Relaxed structures from a DFT study of interstitial O near the interface of Al2O3 on Al0.25Ga0.75N(0001)

They can include metastable forms and reference structures, such as a clean host or a free molecule. Learned potentials proposed many of the starting structures, and made any amorphous part.

A periodic cell (Al142Ga112H8N150O159, charge +2, net moment 2 μB), relaxed in HSE06:
571
Lattice="11.037 11.47 0 -11.92 11.47 0 -0.3357 -0.4538 23.5157" pbc="T T T"
N -8.434 12.354 0.021
N 3.046 12.357 0.016
N 5.131 14.65 0.047
N 2.526 3.997 0.122
N -0.531 4.791 0.115
N -3.641 5.494 0.072
N 0.806 10.086 0.058
N -6.349 14.649 0.052
N 2.085 15.47 0.123
N -0.973 16.267 0.117
N -4.082 16.965 0.076
N 0.356 21.559 0.069
N 0.352 1.68 0.204
N 4.708 6.289 0.208
N -4.566 8.589 0.186
N 6.917 8.593 0.19
N -0.084 13.157 0.193
N -3.201 13.867 0.17
N 8.277 13.869 0.157
N 4.264 17.76 0.21
N 1.734 7.077 0.28
N -1.437 7.836 0.321
N -7.538 9.328 0.258
N 3.945 9.328 0.252
N -2.365 10.919 0.341
N 9.11 10.922 0.331
N -5.388 11.632 0.339
N 6.089 11.634 0.32
N 1.288 18.551 0.289
N -1.885 19.314 0.334
Ga -1.008 3.003 0.748
Al -6.757 12.931 0.726
Al 4.729 12.929 0.725
Ga -9.744 13.648 0.722
Ga 1.742 13.65 0.721
Ga -1.441 14.479 0.742
Ga -4.581 15.192 0.682
Ga 6.902 15.187 0.686
Ga 1.217 5.252 0.801
Ga -1.911 5.993 0.801
Ga -4.946 6.758 0.778
Al 3.484 7.573 0.844
Ga 0.356 8.348 0.842
Ga -8.919 10.622 0.758
Ga 2.569 10.624 0.752
Ga -0.508 11.341 0.782
Ga -7.607 15.935 0.767
Ga 3.875 15.934 0.767
Ga 0.776 16.724 0.804
Ga -2.353 17.47 0.808
Ga -5.387 18.237 0.78
Al 3.039 19.042 0.848
Ga -0.97 22.808 0.807
Ga -2.817 9.075 0.877
Ga 8.661 9.095 0.899
Al -5.821 9.828 0.858
Al 5.662 9.837 0.858
Al -3.639 12.186 0.889
Al 7.836 12.189 0.88
Ga -0.092 19.822 0.854
N -0.972 2.965 2.704
N 4.308 4.489 2.733
N -4.964 6.795 2.739
N 6.515 6.8 2.74
N 3.395 7.559 2.734
N 5.657 9.891 2.746
N -8.936 10.666 2.726
N 2.556 10.667 2.717
N -0.505 11.371 2.726
N -6.763 12.866 2.679
N 4.723 12.865 2.673
N -9.778 13.638 2.703
N 1.707 13.639 2.702
N -1.402 14.441 2.703
N -4.535 15.201 2.691
N 6.947 15.195 2.689
N 3.866 15.96 2.73
N 2.948 19.028 2.74
N 1.233 5.299 2.757
N -1.873 6.001 2.759
N 0.392 8.302 2.787
N -2.76 9.059 2.794
N 8.719 9.089 2.818
N -5.83 9.881 2.75
N 10.94 11.368 2.752
N -3.678 12.144 2.789
N 7.793 12.152 2.76
N 0.79 16.77 2.763
N -2.315 17.48 2.769
N -0.056 19.775 2.798
Ga 0.352 1.694 3.347
Ga 2.54 3.974 3.34
Ga 4.746 6.284 3.348
Ga -7.626 9.36 3.343
Ga 3.87 9.364 3.339
Ga -2.271 10.844 3.306
Al -5.449 11.644 3.306
Al 6.054 11.654 3.333
Al -8.496 12.399 3.33
Al 2.999 12.4 3.33
Ga -0.076 13.167 3.346
Ga 8.284 13.944 3.347
Ga -3.183 13.973 3.312
Ga -6.293 14.667 3.317
Ga 5.19 14.663 3.315
Ga 2.102 15.445 3.341
Ga 4.304 17.75 3.349
Ga -0.534 4.737 3.372
Ga -3.653 5.497 3.351
Al 1.681 7.039 3.367
Ga -1.405 7.785 3.364
Ga -4.531 8.569 3.393
Ga 6.947 8.581 3.4
Ga 0.823 10.105 3.38
Ga 9.154 10.889 3.388
Ga -0.975 16.219 3.381
Ga -4.096 16.98 3.355
Al 1.23 18.512 3.371
Ga -1.86 19.276 3.379
Ga 0.355 21.583 3.394
N -5.419 11.645 5.233
N 6.073 11.65 5.237
N 0.3 1.716 5.309
N -2.706 2.476 5.311
N 2.539 3.972 5.299
N -0.552 4.695 5.336
N -3.673 5.544 5.312
N -6.689 6.315 5.312
N 4.792 6.311 5.312
N 1.669 7.027 5.271
N -1.432 7.812 5.321
N -7.646 9.385 5.306
N 3.846 9.382 5.293
N -10.663 10.123 5.345
N 0.844 10.111 5.332
N -2.245 10.777 5.256
N 9.164 10.838 5.345
N -8.529 12.365 5.257
N 2.958 12.368 5.253
N -0.139 13.187 5.319
N -3.145 13.947 5.302
N -6.281 14.683 5.292
N 5.195 14.685 5.278
N 2.095 15.444 5.299
N -4.115 17.011 5.317
N 1.214 18.501 5.275
N -1.892 19.304 5.335
N -4.491 8.565 5.36
N 6.986 8.562 5.354
N -1.004 16.167 5.352
Ga -3.585 12.102 5.577
Ga 2.073 2.196 5.934
Al -0.987 2.952 5.939
Ga -4.073 3.731 5.91
Ga 4.306 4.513 5.888
Ga 1.216 5.249 5.943
Ga -1.875 6.006 5.909
Al -4.953 6.801 5.905
Al 6.524 6.813 5.904
Ga -8.06 7.572 5.905
Ga 3.429 7.583 5.907
Ga 0.355 8.315 5.922
Al -2.727 9.052 5.895
Al 8.729 9.086 5.926
Ga -5.856 9.856 5.892
Ga 5.634 9.871 5.905
Al -8.944 10.628 5.918
Al 2.567 10.628 5.911
Ga -0.499 11.373 5.927
Ga 7.836 12.151 5.919
Ga -6.773 12.911 5.881
Ga 4.731 12.901 5.894
Ga 1.655 13.661 5.941
Ga -4.516 15.211 5.914
Ga 3.873 15.974 5.886
Ga 0.776 16.719 5.942
Ga -2.321 17.497 5.92
Ga -0.104 19.794 5.931
Ga -0.102 -0.084 5.957
Al -1.424 14.421 5.951
N -3.295 11.819 7.548
N 4.253 4.507 7.838
N -4.951 6.82 7.8
N 6.518 6.835 7.797
N -2.696 9.017 7.811
N 8.75 9.102 7.826
N -8.929 10.608 7.83
N 2.603 10.609 7.816
N 4.713 12.924 7.849
N 3.822 15.971 7.831
N -0.07 -0.052 7.92
N 2.006 2.246 7.919
N -1.001 2.901 7.853
N -4.054 3.707 7.867
N 1.242 5.226 7.925
N -1.863 5.979 7.856
N -8.06 7.61 7.864
N 3.432 7.628 7.866
N 0.357 8.307 7.881
N -5.92 9.868 7.87
N 5.592 9.887 7.856
N -0.406 11.399 7.905
N 7.834 12.18 7.882
N -6.877 12.962 7.859
N 1.608 13.702 7.925
N -1.451 14.371 7.885
N -4.516 15.243 7.886
N 0.806 16.694 7.925
N -2.308 17.486 7.87
N -0.101 19.782 7.884
N -4.037 12.477 8.326
Ga -6.726 6.295 8.412
Ga 4.75 6.312 8.414
Ga -4.508 8.613 8.441
Ga 6.959 8.64 8.438
Ga -6.32 14.739 8.448
Ga 5.178 14.71 8.437
Al 0.29 1.69 8.543
Al -2.747 2.453 8.456
Al 2.553 3.976 8.48
Ga -0.575 4.697 8.503
Ga -3.645 5.52 8.464
Ga 1.688 7.045 8.502
Ga -1.388 7.719 8.506
Al -7.672 9.346 8.465
Al 3.878 9.379 8.465
Ga -10.699 10.089 8.536
Ga 0.891 10.065 8.532
Ga -2.025 10.65 8.525
Ga 9.18 10.891 8.499
Ga -5.772 11.619 8.542
Ga 6.053 11.672 8.499
Ga -8.637 12.405 8.508
Ga 2.958 12.398 8.508
Al 2.13 15.442 8.48
Ga -0.997 16.219 8.512
Ga -4.096 17.063 8.476
Ga 1.225 18.521 8.505
Ga -1.869 19.274 8.507
Al -0.105 13.158 8.554
Al -3.169 14.177 8.591
N -2.715 2.481 10.339
N -6.712 6.289 10.335
N 4.769 6.277 10.336
N 2.647 3.974 10.394
N -3.674 5.553 10.416
N -4.548 8.745 10.372
N 6.934 8.707 10.374
N -7.645 9.415 10.363
N 3.859 9.415 10.363
N -2.24 10.878 10.424
N 9.2 10.887 10.448
N -3.133 13.989 10.445
N -6.317 14.726 10.393
N 5.155 14.749 10.373
N 2.209 15.458 10.392
N -4.116 17.021 10.428
N 0.277 1.682 10.497
N -0.609 4.701 10.477
N 1.696 7.029 10.477
N -1.416 7.761 10.453
N -10.649 10.042 10.5
N 0.865 10.038 10.499
O -5.642 11.632 10.478
N 6.012 11.684 10.463
N -8.599 12.36 10.485
N 2.923 12.365 10.479
N -0.141 13.158 10.508
N -1.043 16.184 10.483
N 1.244 18.505 10.479
N -1.867 19.234 10.454
Ga -4.084 3.724 10.917
Ga 1.226 5.206 10.893
Ga 0.801 16.68 10.902
Al -1.042 2.938 11.05
Al 4.365 4.577 10.999
Ga -4.981 6.871 10.967
Ga 6.494 6.889 10.968
Ga -7.998 7.588 10.979
Ga 3.495 7.604 10.974
Ga -2.732 9.091 11.022
Ga 8.739 9.114 11.009
Al -5.936 9.86 11.025
Al 5.594 9.918 10.993
Ga -3.531 12.181 11.031
Ga 4.681 12.992 11.03
Ga -4.544 15.239 10.989
Al 3.942 16.037 10.991
Ga 2.03 2.245 11.087
Al -8.961 10.59 11.121
Al 2.569 10.603 11.117
Ga 7.83 12.168 11.057
Ga -6.937 13.062 11.083
Ga 1.657 13.71 11.08
Al -1.419 14.44 11.095
Ga -1.945 6.007 11.182
Ga 0.347 8.25 11.153
Ga -12.002 11.284 11.191
Ga -0.447 11.293 11.2
Ga -2.383 17.498 11.191
Ga -0.115 19.726 11.153
H -3.966 11.974 12.485
H 7.874 12.201 12.596
O 1.16 5 12.718
O 6.605 7.35 12.73
O -4.871 7.401 12.713
O 5.332 9.913 12.731
O -6.171 9.953 12.742
O 6.885 14.847 12.746
O 0.719 16.471 12.725
O -7.592 7.501 12.773
O 3.886 7.484 12.771
O -2.4 8.972 12.827
O 4.288 13.504 12.842
O -4.602 14.84 12.787
O -7.19 16.224 12.762
O 4.298 16.247 12.753
O -2.849 20.418 12.826
O -1.088 2.987 12.871
O -8.91 10.779 12.905
O 2.594 10.787 12.908
O -7.202 13.491 12.881
O -1.511 14.46 12.901
O 1.862 2.441 13
O -2.481 6.123 13.009
O 0.24 7.875 13.049
O -0.236 10.736 12.989
O 1.434 13.911 12.995
O -2.919 17.568 13.021
O -0.209 19.34 13.047
O -0.695 22.192 12.991
Al -3.313 7.659 13.572
Al 5.246 14.858 13.632
Al -3.759 19.112 13.571
Al 0.483 3.592 13.681
Al -6.155 8.321 13.715
Al 5.331 8.302 13.703
Al -6.243 14.858 13.678
Al 0.078 15.057 13.697
Al -2.74 2.85 13.756
Al 3.998 6.051 13.801
Al 0.842 6.374 13.794
Al 4.167 10.739 13.842
Al -3.169 14.353 13.79
Al 3.562 17.528 13.799
Al 0.399 17.849 13.799
Al -7.355 10.768 13.873
Al -0.887 9.19 13.967
Al -8.631 13.642 14.023
Al 2.883 13.636 13.992
Al -1.351 20.654 13.96
Al -10.356 11.136 14.192
Al 1.149 11.159 14.202
O -3.23 12.726 14.531
O -0.363 5.334 14.582
O 2.417 6.17 14.649
O 8.253 12.747 14.623
O -0.799 16.812 14.598
O 1.98 17.65 14.648
Al -2.146 5.706 14.802
O -4.502 8.581 14.758
O 6.974 8.562 14.758
O -6.36 11.883 14.827
O 5.104 11.88 14.817
O 3.717 15 14.848
Al -2.579 17.181 14.823
O -6.36 6.803 14.906
O 5.113 6.781 14.914
O -7.235 9.324 14.879
O 4.252 9.309 14.871
O -7.76 14.99 14.868
O -2.456 3.959 15.05
O -1.87 7.608 14.984
O -8.795 12.125 14.979
O 2.662 12.153 14.99
O -2.316 19.071 14.992
O 0.451 0.792 15.076
O 0.743 9.645 15.119
O -1.99 10.203 15.111
O 9.478 10.195 15.119
O 0.003 12.272 15.066
O -5.199 14.382 15.103
O 6.263 14.382 15.077
O -2.881 15.429 15.092
O 0.296 21.101 15.122
Al -1.751 11.928 15.238
Al 9.73 11.917 15.265
O 0.858 3.348 15.403
Al -4.853 12.551 15.437
Al 6.609 12.554 15.439
O 0.424 14.828 15.419
O -3.953 5.862 15.528
O -4.394 17.323 15.541
Al 8.01 9.545 15.848
Al -3.453 9.552 15.847
Al 6.516 7.242 16.017
Al -4.957 7.251 16.014
Al -3.976 4.143 16.183
Al -4.415 15.618 16.215
Al -0.114 4.742 16.332
Al -0.551 16.218 16.343
Al 2.363 6.354 16.422
O -4.175 11.032 16.404
O 7.273 11.012 16.409
Al -7.376 12.225 16.376
Al 4.08 12.226 16.362
Al 1.925 17.825 16.422
Al 0.551 1.931 16.567
Al -7.445 9.034 16.571
Al 4.035 9.032 16.563
Al 0.106 13.406 16.56
Al -7.566 15.331 16.615
Al 3.911 15.329 16.593
O -8.958 8.105 16.732
O 2.518 8.105 16.726
O -1.637 12.8 16.74
O -1.166 1.293 16.779
O -1.727 5.691 16.806
O 0.738 6.159 16.84
Al 0.99 9.107 16.773
O -2.165 17.167 16.823
Al 0.544 20.569 16.777
Al -1.826 7.47 16.917
O 0.302 17.633 16.851
Al -2.273 18.945 16.927
O -3.483 8.178 16.976
O -5.747 12.808 17.042
O 5.716 12.809 17.036
O -3.931 19.643 16.982
O -8.098 13.728 17.14
O 3.376 13.734 17.138
O -6.163 7.949 17.226
O 5.311 7.944 17.226
O -5.987 15.889 17.247
O 5.491 15.889 17.228
O 3.265 5.115 17.294
O -0.674 8.782 17.301
O -7.514 10.666 17.309
O 3.956 10.663 17.3
O 2.827 16.585 17.289
O -1.119 20.252 17.311
O -0.198 3.416 17.554
O -0.642 14.891 17.564
O -2.985 3.709 17.665
O -3.425 15.185 17.692
Al -4.739 11.759 17.938
Al 6.723 11.758 17.934
Al -1.869 2.388 17.955
O -10.405 12.801 18.007
O 1.059 12.794 17.992
Al -2.304 13.866 17.962
O -9.917 9.803 18.361
O 1.561 9.804 18.36
Al -2.399 5.244 18.561
O 8.047 12.577 18.649
Al -2.838 16.723 18.579
O -3.42 12.579 18.656
Al -8.663 13.701 18.819
Al 2.833 13.71 18.822
O -1.754 7.105 18.853
Al -6.414 7.586 18.95
O -2.196 18.576 18.868
Al 5.063 7.586 18.95
Al -1.196 9.222 18.974
Al -1.638 20.695 18.984
O -5.569 10.71 19.091
O 5.901 10.708 19.09
Al -10.397 11.384 19.106
Al 1.08 11.388 19.098
Al -6.034 16.02 19.073
Al 5.446 16.019 19.052
O 2.104 3.593 19.22
O -2.795 10.02 19.225
O 8.683 10.022 19.224
Al -7.389 10.572 19.226
Al 4.082 10.571 19.217
O -0.635 10.931 19.181
O 1.667 15.062 19.22
Al 2.482 16.694 19.249
O -1.075 22.403 19.189
Al 0.275 3.365 19.34
Al 2.921 5.223 19.252
O 4.642 5.922 19.31
O 1.676 6.564 19.349
O -7.739 8.735 19.263
O 3.737 8.733 19.261
Al -0.16 14.834 19.345
O 4.204 17.392 19.302
O 1.237 18.035 19.356
O -0.928 2.068 19.481
O -0.837 4.842 19.497
Al 1.939 8.367 19.523
O -8.524 11.993 19.478
O 2.951 11.997 19.469
O -1.358 13.533 19.484
O -7.138 14.663 19.534
O 4.346 14.666 19.531
O -1.277 16.312 19.516
Al 1.499 19.839 19.528
O -3.954 5.12 19.576
Al -2.071 11.868 19.579
Al 9.401 11.868 19.571
O -4.395 16.595 19.589
Al -0.189 6.573 19.694
Al -4.37 9.607 19.736
Al 7.106 9.608 19.731
Al -0.628 18.048 19.705
O -4.991 8.019 19.815
O 6.488 8.018 19.813
O 0.11 8.429 19.955
O -0.328 19.901 19.96
O -10.338 11.12 21.023
O 1.139 11.121 21.017
O 0.541 3.526 21.221
O 3.035 5.04 21.179
O -7.497 10.528 21.197
O 3.975 10.529 21.189
O -5.216 13.467 21.238
O 6.264 13.473 21.228
O 0.102 14.996 21.225
O 2.596 16.511 21.177
O -9.437 8.585 21.348
O 2.042 8.583 21.341
O -2.636 11.998 21.303
O 8.841 11.999 21.295
O -8.521 13.67 21.433
O 2.96 13.672 21.428
Al -6.706 14.322 21.417
Al 4.778 14.327 21.42
O -6.136 16.145 21.424
O 5.343 16.15 21.427
O -2.553 3.766 21.48
Al -3.897 5.042 21.514
O -0.671 6.284 21.455
O -4.25 9.673 21.507
O 7.228 9.674 21.502
Al 2.735 11.844 21.546
O -2.995 15.233 21.487
Al -4.338 16.514 21.521
O -1.112 17.761 21.466
O -3.47 6.84 21.609
O -6.666 7.556 21.601
O 4.815 7.556 21.601
O -1.462 9.196 21.631
Al 0.472 9.515 21.623
Al -8.743 11.842 21.55
O -3.911 18.311 21.615
O -1.903 20.666 21.63
Al 0.027 20.986 21.633
Al -0.894 4.462 21.712
Al -1.335 15.936 21.708
Al 2.233 3.554 21.751
Al -4.864 7.988 21.754
Al 6.617 7.992 21.758
Al -3.599 13.507 21.782
Al 7.88 13.508 21.776
Al 1.795 15.025 21.752
Al 4.46 5.811 21.854
Al -7.816 8.919 21.904
Al 3.663 8.92 21.899
Al 4.019 17.281 21.856
Al -1.857 7.455 22.01
Al -2.738 10.392 22.031
Al 8.74 10.395 22.026
Al -2.301 18.93 22.022
H 0.01 1.203 22.7
H -0.421 12.692 22.689
H 1.371 6.645 22.777
H -5.691 11.161 22.83
H 5.782 11.162 22.812
H 0.922 18.121 22.785
